## Cs2La2ZnCdTe6 in Amm2, No. 38
DFT-LDA results
theoretical energy gap: 1.50 eV

## V4C2AsSe in P-6m2
r²SCAN+SOC results
theoretical energy gap: 0.00 eV